According to DFT (r2SCAN), Al<sub>7</sub>P<sub>6</sub>Sb [Cm] (remark: doubtful) has a CBM effective mass of 0.33 mₑ.
According to hybrid DFT (HSE06), CsMg<sub>3</sub>ZnSbAs<sub>2</sub> [Pmm2] has a CBM effective mass of 0.18 mₑ.
According to DFT-PBEsol, Sn7SSe5Te [R3m] (remark: doubtful: the gap is so narrow that the bands may be inverted) has a CBM effective mass of 0.11 mₑ.
According to DFT (r2SCAN), HgPb<sub>3</sub>Se<sub>2</sub>Te<sub>2</sub> [R3m] has a CBM effective mass of 0.21 mₑ.
At the DFT (LDA) level, ordered Cd<sub>0.6</sub>Mg<sub>0.4</sub>Te [R3m] (+1.6% biaxial strain parallel to (0001)) shows a CBM effective mass of 0.08 mₑ.
According to hybrid DFT (HSE06), Cd2SeO [P-4m2] has a CBM effective mass of 0.10 mₑ.
At the rMS-RPBEl level, C<sub>7</sub>H<sub>8</sub>S [P2<sub>1</sub>] shows a CBM effective mass of 1.82 mₑ.
At the rVV10 level, carbon diselenide (CSe<sub>2</sub>) [Pa-3] (at a pressure of 3 GPa) (remark: doubtful) shows a CBM effective mass of 1.68 mₑ.
According to DFT (r2SCAN), Pb<sub>3</sub>HgTe<sub>4</sub> [P-1] (P-1 ordering) (remark: doubtful: the gap is so narrow that the bands may be inverted) has a CBM effective mass of 0.13 mₑ.
At the DFT (r2SCAN) level, ScTlTe2O8 [P-3m1] (remark: doubtful) shows a CBM effective mass of 0.97 mₑ.
At the DFT (r2SCAN) level, Rb<sub>4</sub>HfTe<sub>4</sub> [I-42m] shows a CBM effective mass of 0.76 mₑ.
At the revTPSS level, ordered Ba<sub>0.5</sub>Sr<sub>0.5</sub>PbZnN<sub>2</sub> [Amm2] shows a CBM effective mass of 0.22 mₑ.